Computed values

[band alignment in G0W0 (on r²SCAN's bands)] (0 1 0) orthorhombic InO4N surface [Pcca]: G₀W₀ ionisation potential (IP) = 10.76 eV, one-shot GW electron affinity at the most stable facet = 6.37 eV
[band alignment in G0W0 (on r²SCAN's bands)] (0 0 1) monoclinic BeCa2GeSiO7 surface [P21]: G₀W₀ ionisation potential (IP) = 5.24 eV, EA (G0W0) = -2.23 eV
[band alignment in G0W0 (on r²SCAN's bands)] orthorhombic MgCO3 (magnesium carbonate) [Pnma], (0 0 1) surface: G₀W₀ ionisation potential (IP) = 9.98 eV, EA (G0W0) = 1.37 eV
[band alignment in G0W0 (on r²SCAN's bands)] (0 0 1) triclinic ordered SrSmGa0.75Al0.25O4 surface [P-1], against: CdTe (remark: 4f levels left out): G₀W₀ ionisation potential (IP) = 5.94 eV, EA (G0W0) = -0.39 eV, conduction-band discontinuity ΔE_C with respect to CdTe (one-shot GW, lowest-energy surface) = 4.88 eV, E_v(CdTe) − E_v (G0W0, lowest-energy facet) = -0.35 eV, G0W0 barrier min(Φ_e, Φ_h) for injection from CdTe = -0.35 eV
[band alignment in G0W0 (on r²SCAN's bands)] monoclinic ZrW2O8 (zirconium tungstate) [C2], (0 0 1) surface: G₀W₀ ionisation potential (IP) = 10.02 eV, one-shot GW electron affinity at the most stable facet = 6.91 eV
[band alignment in G0W0 (on r²SCAN's bands)] (2 0 3) orthorhombic KBa3CN5F4 surface [Cmme]: G₀W₀ ionisation potential (IP) = 5.44 eV, EA (G0W0) = -0.66 eV
[band alignment in G0W0 (on r²SCAN's bands)] TlIn2(BO3)3 [P-3c1], (10-14) surface: G₀W₀ ionisation potential (IP) = 8.82 eV, one-shot GW electron affinity at the most stable facet = 4.64 eV
[band alignment in G0W0 (on r²SCAN's bands)] (0001) rhombohedral ZnK6As2Te surface [R-3m]: G₀W₀ ionisation potential (IP) = 3.62 eV, one-shot GW electron affinity at the most stable facet = 1.39 eV